Simulation summary

[r2SCAN+rVV10] Ca3In3SnBi2 (No. 189): calculated bandgap = 0.00 eV
[r2SCAN+U] CuSbBO5 (No. 15): average spin moment ms per Cu site including the moments it induces = 1 μ_B
[r2SCAN+rVV10 shifted to the HSE06 gap] C8H8CoN4O2S2 (No. 14): direct-transition absorption onset at α = 1 × 10⁴ cm⁻¹ = 3.06 eV, calculated optical absorption onset relative to Eg = 0.30 eV, direct-transition absorption onset at α = 10 × 10⁴ cm⁻¹ = 3.39 eV, direct-transition absorption coefficient α(589 nm) = 0.00 per μm, limiting efficiency of a 0.5-micrometre-thick solar cell based on the direct absorption spectrum = 3.9 %
[DFT (r2SCAN)] Cu2InRuO6 (P-1): V/N = 11.2 Å³/atom
[DFT (r2SCAN)] Hf2TaC2 (No. 15): bulk modulus = 205 GPa
[DFT (r2SCAN)] La2PtGa2 (No. 12): Fermi-level density of states = 0.72 per eV per atom
[DFT (r2SCAN)] Fe5Co4 (No. 139): reflectance at 450 nm = 50 %, reflectance at 550 nm = 51 %, reflectance at 633 nm = 54 %, reflectance at 650 nm = 54 %
[DFT (r2SCAN)] Y4Co3Al16 (No. 123): CIE 1976 lightness = 78, CIELAB a* = -1, CIE 1976 b* coordinate = 1, C* (CIELAB color) = 1